Computed values

near-interfacial V_O in an amorphous Al2O3/SiO2 bilayer, both layers amorphous, 1.7 Å into the amorphous SiO2 from interface 1, at a site bonded to 2 Si; HSE06 (remark: one site in one model; a metastable level; this method missed its lab check); (+1/0) charge transition level above the VBM of amorphous Al2O3 2.33 eV; thermodynamic transition level (+1/0), energy below the conduction band minimum of amorphous Al2O3 3.10 eV; (+1/0) charge transition level above the VBM of amorphous SiO2 2.85 eV; thermodynamic transition level (+1/0), energy below the conduction band minimum of amorphous SiO2 4.62 eV